DFT results

formula  space group  functional  remark  energy relative to the Pm-3m structure [meV/atom]
PbHfO3  P4mm  HSEsol  doubtful: it includes the strain energy of another functional's geometry  -33.87
tetragonal PbTiO₃  P4mm, tetragonal  PBEsol0  doubtful: it includes the strain energy of another functional's geometry  -23.42
SrZrO₃  Cmcm, orthorhombic  DFT (PBE)  doubtful: it includes the strain energy of another functional's geometry  -40.55
tetragonal CsPbI₃  -  DFT (PBE)  doubtful: it includes the strain energy of another functional's geometry  -19.16